Calculated properties

| Formula | Symmetry | System | Method | Remark | Result |
|---|---|---|---|---|---|
| SnBiSbTe4 | - | two-dimensional (2D) nanosheet | GGA-PBE | - | ionization potential 5.08 eV |
| IrP4 | Immm, #71 | - | LDA | without LO-TO splitting | ω_max(Γ) 333 cm^-1 |
| SnGeSb4Te8 | C2/m | -2.4% biaxial strain in the (100) plane | GGA-PBE | - | atomic volume 30.4 Å³/atom |
| Pd2Na | P63/mmc, #194 | (0001)-plane biaxial strain: +2.4% | GGA-PBE | - | atomic volume 18.9 Å³/atom |